First-principles data

Crystal; Symmetry; Theory; Result
WTaSe₃Te; P3m1, No. 156; LDA; volume 21.2 Å3/atom
InGaScAlO₆; Cm, No. 8; GGA-PBEsol; calculated min. direct gap 2.699 eV
Ga₅ScN₆; R3, No. 146; GGA-PBEsol; calculated min. direct gap 2.188 eV
Na₂Ni₂F₇; Imma, No. 74; PBE+U; ΔHf -2.47 eV atom⁻¹